With CCSD(T)//ωB97X-D3(BJ), we obtain for the gas-phase dissociative electron attachment e⁻ + nPrNH2 → C2H5 + CH2NH2⁻ (parent molecule: propylamine) (remark: not checked against measurements) a thermochemical threshold energy at 0 K of 3.94 eV.
With PBE0-D3(BJ)//ωB97X-D3(BJ), we obtain for the gas-phase ion-pair formation e⁻ + P(OEt)2 → P(OEt)⁻ + OEt⁺ (rearranged) + e⁻ (remark: not checked against measurements) a thermochemical threshold energy at 0 K of 9.19 eV.
With r2SCAN-D4//ωB97X-D3(BJ), we obtain for the gas-phase dissociative ionization e⁻ + BCl2(NHMe) → BCl2⁺ + NHMe + 2 e⁻ (remark: not checked against measurements) a thermochemical threshold energy at 0 K of 12.71 eV.
Calculations on the reaction SiCl3(O2CH)(g) + e⁻ → SiCl2(O2CH)⁻(g) + Cl(g) with PBE0-D3(BJ)//ωB97X-D3(BJ) (remark: not checked against measurements) yield a thermochemical threshold energy at 0 K of 1.72 eV.
With PBE0-D3(BJ)//ωB97X-D3(BJ), we obtain for the gas-phase dissociative ionization e⁻ + WF4(NH2) → WF4 + NH2⁺ + 2 e⁻ (remark: not checked against measurements) a thermochemical threshold energy at 0 K of 14.80 eV.
With B2GP-PLYP-D3(BJ)//ωB97X-D3(BJ), we obtain for the gas-phase ion-pair formation e⁻ + SOF3 → SF3⁺ + O⁻ + e⁻ (remark: not checked against measurements) a thermochemical threshold energy at 0 K of 10.88 eV.
Calculations on the gas-phase dissociative electron attachment e⁻ + Ru(EtCp)(CO)2 → Ru(CO)2 + EtCp⁻ with r2SCAN-D4//ωB97X-D3(BJ) (remark: not checked against measurements) yield a thermochemical threshold energy at 0 K of 2.45 eV.
With CCSD(T)//ωB97X-D3(BJ), we obtain for the gas-phase dissociative electron attachment e⁻ + GeH → Ge⁻ + H (remark: not checked against measurements) a thermochemical threshold energy at 0 K of 1.52 eV.
Calculations on the gas-phase ion-pair formation e⁻ + RhCp(py) → RhCp⁻ + pyridine⁺ + e⁻ (py: pyridine) with B2GP-PLYP-D3(BJ)//ωB97X-D3(BJ) (remark: not checked against measurements) yield a thermochemical threshold energy at 0 K of 11.07 eV.
With r2SCAN-D4//ωB97X-D3(BJ), we obtain for the reaction WO2H(g) + e⁻ → W(O)H⁻(g) + O(g) (remark: not checked against measurements) a thermochemical threshold energy at 0 K of 6.30 eV.
With CCSD(T)//ωB97X-D3(BJ), we obtain for the gas-phase dissociative electron attachment e⁻ + SiCpMe → SiCp⁻ (rearranged) + CH3 (remark: not checked against measurements; a ground state's spin is unsure) a thermochemical threshold energy at 0 K of 2.19 eV.
Calculations on the gas-phase dissociative ionization e⁻ + TiCp2 → TiCp⁺ + Cp + 2 e⁻ with PBE0-D3(BJ)//ωB97X-D3(BJ) (remark: not checked against measurements) yield a thermochemical threshold energy at 0 K of 10.23 eV.
Calculations on the gas-phase dissociative electron attachment e⁻ + AlH2(NH3) → AlH2⁻ + NH3 with CCSD(T)//ωB97X-D3(BJ) (remark: not checked against measurements) yield a thermochemical threshold energy at 0 K of -0.13 eV.
Calculations on the reaction POBr3(g) + e⁻ → PBr3⁻(g) + O(g) with ωB97M-V//ωB97X-D3(BJ) (remark: not checked against measurements) yield a thermochemical threshold energy at 0 K of 3.42 eV.
Calculations on the gas-phase dissociative ionization e⁻ + guan → (CH3)2CHNCNCH(CH3)2⁺ + NMe2 + 2 e⁻ (parent molecule: the neutral radical of the N,N'-diisopropyl-2-dimethylamidoguanidinato ligand) with ωB97M-V//ωB97X-D3(BJ) (remark: not checked against measurements) yield a thermochemical threshold energy at 0 K of 9.10 eV.
With B2GP-PLYP-D3(BJ)//ωB97X-D3(BJ), we obtain for the gas-phase ion-pair formation e⁻ + GaH(OiPr) → Ga(OiPr)⁺ + H⁻ + e⁻ (remark: not checked against measurements) a thermochemical threshold energy at 0 K of 9.33 eV.
With r2SCAN-D4//ωB97X-D3(BJ), we obtain for the gas-phase dissociative ionization e⁻ + AlCl2(StBu) → AlCl2⁺ + StBu + 2 e⁻ (remark: not checked against measurements) a thermochemical threshold energy at 0 K of 11.64 eV.
With r2SCAN-D4//ωB97X-D3(BJ), we obtain for fragmentation of a free Zn(NH2) molecule into Zn⁺ + NH2⁻ by inelastic electron scattering (remark: not checked against measurements) a thermochemical threshold energy at 0 K of 10.02 eV.
Calculations on the gas-phase dissociative electron attachment e⁻ + Hf(NMe2)(OH)2 → Hf(NMe2)(OH)⁻ + OH with B2GP-PLYP-D3(BJ)//ωB97X-D3(BJ) (remark: not checked against measurements) yield a thermochemical threshold energy at 0 K of 5.42 eV.
With PBE0-D3(BJ)//ωB97X-D3(BJ), we obtain for the gas-phase ion-pair formation e⁻ + CrO2H(OiPr) → CrO2(OiPr)⁺ (rearranged) + H⁻ + e⁻ (remark: not checked against measurements) a thermochemical threshold energy at 0 K of 9.81 eV.
Calculations on the reaction TaHF(g) + e⁻ → TaF⁺(g) + H⁻(g) + e⁻ with r2SCAN-D4//ωB97X-D3(BJ) (remark: not checked against measurements; a ground state's spin is unsure) yield a thermochemical threshold energy at 0 K of 9.76 eV.
With r2SCAN-D4//ωB97X-D3(BJ), we obtain for the gas-phase dissociative electron attachment e⁻ + WF5(NEtMe) → WF4(NEtMe)⁻ + F (remark: not checked against measurements) a thermochemical threshold energy at 0 K of 3.73 eV.
Calculations on allyl cation formation by electron impact in the gas phase (e + In(C3H5) → C3H5⁺ + In + 2e) with B2GP-PLYP-D3(BJ)//ωB97X-D3(BJ) (remark: not checked against measurements; a structure keeps a stray imaginary mode) yield a thermochemical threshold energy at 0 K of 9.95 eV.
With B2GP-PLYP-D3(BJ)//ωB97X-D3(BJ), we obtain for the gas-phase dissociative electron attachment e⁻ + AlCl3(NCMe) → AlCl2(NCMe)⁻ (as loosely held pieces) + Cl (NCMe: acetonitrile) (remark: not checked against measurements) a thermochemical threshold energy at 0 K of 3.41 eV.
With ωB97M-V//ωB97X-D3(BJ), we obtain for the gas-phase EI fragmentation pathway HfCl4(CO) + e⁻ → HfCl3(CO) + Cl⁺ + 2e⁻ (remark: not checked against measurements) a thermochemical threshold energy at 0 K of 17.70 eV.
With CCSD(T)//ωB97X-D3(BJ), we obtain for the gas-phase dissociative electron attachment e⁻ + CoH2F → CoH2 + F⁻ (remark: not checked against measurements; some of this molecule's thresholds have a large triples correction; a ground state's spin is unsure; a species has a lower, rearranged form) a thermochemical threshold energy at 0 K of 0.25 eV.
Calculations on the gas-phase ion-pair formation e⁻ + ScF → Sc⁺ + F⁻ + e⁻ with PBE0-D3(BJ)//ωB97X-D3(BJ) (remark: not checked against measurements) yield a thermochemical threshold energy at 0 K of 9.27 eV.
With PBE0-D3(BJ)//ωB97X-D3(BJ), we obtain for gas-phase negative ion formation via e⁻ + MoFCl2 → MoFCl + Cl⁻ (remark: not checked against measurements) a thermochemical threshold energy at 0 K of 0.53 eV.
With PBE0-D3(BJ)//ωB97X-D3(BJ), we obtain for the gas-phase electron-impact dissociative ionization e + NbF3 → NbF2⁺ + F + 2e (remark: not checked against measurements; a ground state's spin is unsure) a thermochemical threshold energy at 0 K of 13.69 eV.
Calculations on the gas-phase dissociative ionization e⁻ + BMe2(CH2tBu) → BMe(CH2tBu) + CH3⁺ + 2 e⁻ with ωB97M-V//ωB97X-D3(BJ) (remark: not checked against measurements) yield a thermochemical threshold energy at 0 K of 14.11 eV.
With ωB97M-V//ωB97X-D3(BJ), we obtain for neutral loss of CO on electron ionization of gaseous MnCl(CO)5 (products: MnCl(CO)4⁺ + CO + 2 e⁻) (remark: not checked against measurements; far from the other functionals) a thermochemical threshold energy at 0 K of 8.33 eV.
With ωB97M-V//ωB97X-D3(BJ), we obtain for the gas-phase ion-pair formation e⁻ + NEt3 → CH3CH2N(CH2CH2)CH2CH3⁺ (rearranged) + H⁻ + e⁻ (parent molecule: triethylamine) (remark: not checked against measurements) a thermochemical threshold energy at 0 K of 7.89 eV.